Formula, Symmetry, Case, Functional, Calculated energy gap [eV]
tetragonal Ga1 Hf4 Pd1, "I422, #97", -, HSE06, 0.00
NbZn6Sn, P4/mmm, -, r2SCAN+SOC, 0.00
monoclinic I6 Mg1 Pb2, "C2/m, #12", uniaxial strain ∥ [010]: -1.5%, optB88-vdW, 2.47
half-Heusler ScPtSn, -, -, mBEEF, 0.00
HfSnS4, I-4, -, r2SCAN+rVV10, 1.91
tetragonal N2 Sc1 Zr1, "P4/mmm, #123", uniaxial strain ∥ [110]: -1.5%, r2SCAN, 0.00
trigonal Ra1 Se3 Sr2, "P-3m1, #164", +2% biaxial strain parallel to (11-20), M05-2X, 5.15
orthorhombic Be1 Cd1 O2, "Pmn21, #31", -, N12, 1.28